Computed values

formula	system	functional	remark	EB(Ru 3d5/2) (EF = 0, calibrated to one experimental line) [eV]	Ru 3d5/2 core-level shift with respect to the substrate line [eV]
H-covered Ru(0001) (θ = 1 ML, fcc sites)	surface Ru atom (bonded to 2 H and 9 Ru; level with the adsorbate-free surface's top heavy atom; one of 3 alike) beside reacted HfCp(NMe2)3 (turned into C11H24HfN3 (with H from the slab, with no bond to the surface)), surface concentration Γ = 0.99 nm⁻²	PBEsol ΔSCF on r²SCAN+rVV10 geometries	its lab check passed, but had no case like this; other products may be lower	279.72	-0.27